DFT results

According to rev-vdW-DF2, In<sub>2</sub>Sb<sub>2</sub>Te<sub>3</sub> (R-3m, no. 166) has a formation energy of -0.19 eV/atom. According to r²SCAN, RbAg<sub>2</sub>Au<sub>3</sub> (Cmmm, no. 65) has a bulk modulus B<sub>0</sub> of 70 GPa. At the MPB, on r2SCAN with the gap of HSE06 level, β-gallium(III) nitride shows a smallest distance between the centers of two waveguides for 532 nm light of 714 nm. At the r²SCAN level, the (10-2) face of NaCu<sub>2</sub>SiS<sub>2</sub>F<sub>3</sub> (P2, no. 3) shows a surface energy per unit area of 0.39 J/m². At the r²SCAN level, zirconium mononitride (P6<sub>3</sub>/mmc, no. 194) shows a formation energy of -1.95 eV/atom. Measurements on ZrN (Fm-3m) find a formation enthalpy of -365.3 kJ/mol (298.15 K). According to Boltzmann equation in the hybrid HSE06, CsTlCu<sub>2</sub>O<sub>2</sub> (P-4m2, no. 115) (temperature: 300) has a mean frequency-normalised phonon linewidth at 300 K from HSE06 Boltzmann transport of 12.96 %. According to r²SCAN, ordered BeGe<sub>0.5</sub>Si<sub>0.5</sub>N<sub>2</sub> (I-42m, no. 121) has a volume per atom of 8.7 A^3/atom. At the r2SCAN+rVV10 level, Ba2HgTeO6 (Fm-3m) shows a bulk modulus B<sub>0</sub> of 126 GPa.